DFT results

Compound, Symmetry, Theory, Energy of mixing from ZrSiS and ZrSiSe in the P4/nmm structure [meV/atom]
Zr4Si4Se3S, I4mm, SCAN+rVV10, 7.807